DFT results

ordered CdSe₀.₅Te₀.₅ (P4/nmm)
functional: DFT (r2SCAN)
heat of formation: -0.50 eV per atom

In₄SSeTe₄ (Cm)
functional: DFT (r2SCAN)
remark: doubtful: it includes the strain energy of another functional's geometry
heat of formation: -0.45 eV per atom

Nb₃Al₂C (P4₁32)
functional: DFT-LDA
remark: doubtful: it includes the strain energy of another functional's geometry
heat of formation: -0.50 eV per atom

ordered Sr₀.₂₅Ca₀.₇₅Cu (P3m1)
functional: hybrid DFT (HSE06)
remark: doubtful: it includes the strain energy of another functional's geometry
heat of formation: -0.08 eV per atom

Mn2AuC (R-3m)
functional: MACE-MPA-0 (machine-learned potential)
heat of formation: -0.07 eV per atom

LuAg₄ (I4/m)
functional: DFT (PBEsol)
heat of formation: -0.24 eV per atom

Zn₈InGa₃Mg₄ (P-1)
functional: DFT (PBEsol)
heat of formation: 0.00 eV per atom

MnAu4Ag (P4/mmm)
functional: MACE-MPA-0 (machine-learned potential)
remark: not the ground state
heat of formation: -0.07 eV per atom

Se₄TeO (C2)
functional: DFT-LDA
heat of formation: -0.08 eV per atom

TaSn₂SSe₅ (Cm), isolated sheet, 1-layer-thick film
functional: r²SCAN+D3(BJ)
heat of formation: -0.53 eV per atom

Hf₂TaIr₅ (Pbam)
functional: SevenNet-0 (machine-learned potential)
heat of formation: -0.83 eV per atom

Ti₃Ag₃Au (Cmcm)
functional: DFT (r2SCAN)
remark: doubtful
heat of formation: -0.13 eV per atom